Task: estimate the hybrid DFT (HSE06) result for Mg4SnTe4Se (space group Cm).
Answer: mean atomic volume 33.9 Å³ per atom